First-principles data

hexagonal Rb₂NaP (P6₃/mmc), (101̄0) slab, 18.2 Å film by PBEsol → electron work function 2.19 eV
cubic HfRhNi₄ (F4̄3m), Cu_Rh defect, 1 in 4 by HSE06 → mean density of states in a window of roughly ±0.4 eV centred on E_F 0.575 states/eV per atom